{"compound": "K2Pt(CN)4I2", "space_group": "P21/c", "method": "r2SCAN", "NN C–N separation [Å]": 1.16, "NN Pt–C separation [Å]": 2.00, "NN Pt–I separation [Å]": 2.71, "NN K–N separation [Å]": 2.87}
{"compound": "Cr-Fe-Co compound CrFe4Co", "space_group": "P4/mmm", "method": "r2SCAN", "NN Fe–Co separation [Å]": 2.45, "NN Cr–Fe separation [Å]": 2.48}
{"compound": "Ag6AsCl12", "space_group": "R-3", "method": "r2SCAN+rVV10", "NN Ag–Cl separation [Å]": 2.48, "NN As–Cl separation [Å]": 2.48}
{"compound": "Sc2AsP", "space_group": "P63/mmc", "method": "r2SCAN", "NN Sc–P separation [Å]": 2.66, "NN Sc–As separation [Å]": 2.76}
{"compound": "SrLa2Ge6 (strontium lanthanum germanide)", "space_group": "P6/mmm", "method": "r2SCAN", "shortest Ge–Ge bond length [Å]": 2.51, "NN La–Ge separation [Å]": 3.35, "NN Sr–Ge separation [Å]": 3.37}
{"compound": "Ca8Mn5Ti3O24 (calcium manganese titanium oxide)", "space_group": "P4/mmm", "method": "r2SCAN+U", "NN Mn–O separation [Å]": 1.85, "NN Ti–O separation [Å]": 1.88, "NN Ca–O separation [Å]": 2.63}
{"compound": "Ba-Ir-Pt compound Ba8IrPt3", "space_group": "R-3m", "method": "r2SCAN+rVV10", "NN Ba–Ir separation [Å]": 3.04, "NN Ba–Pt separation [Å]": 3.09}
{"compound": "Mn2Nb3VO12 (manganese niobium vanadium oxide)", "space_group": "Pc", "method": "r2SCAN+U", "NN V–O separation [Å]": 1.66, "NN Nb–O separation [Å]": 1.81, "NN Mn–O separation [Å]": 2.11}